Calculated properties

Formula & Space group & System & Theory & Strain energy [meV/atom] & Uniaxial stress (tension positive) [GPa] \\
\hline
Ge$_2$Sn$_3$C$_3$ & No. 6 & +0.75% [100] uniaxial strain & PET-OMAD-S (machine-learned potential) & 0.321 & 0.768 \\